* inverse spinel Zn2SnO4 [Imma]: DFT-r2SCAN m_e* 0.24 m₀; vs measured: Zn2SnO4 (Fd-3m): electron mass = 0.23 m_e
* Si5GeN8 [Pm], +3% biaxial strain in the (001) plane, other dimensions held: DFT-PBE m_e* 0.41 m₀
* 24R-SiC, +1.5% biaxial strain in the (0001) plane: DFT-PBEsol m_e* 0.42 m₀; vs measured: unstrained SiC (phase not stated): electron mass = 0.6 m_e
* LaNaOS [P4/nmm]: DFT-PBEsol m_e* 0.46 m₀
* ordered W0.5Mo0.5O3 [Pmm2]: DFT-PBEsol (remark: doubtful: the gap is so narrow that the bands may be inverted) m_e* 0.22 m₀
* LaScSi2O7 [C2]: DFT-PBEsol m_e* 2.15 m₀
* ordered In0.6Al0.4P0.8Sb0.2 [Cm]: DFT-PBEsol m_e* 0.09 m₀
* MoCrO6 (molybdenum chromium oxide) [Amm2], -0.75% biaxial strain in the (001) plane: DFT-r2SCAN m_e* 1.00 m₀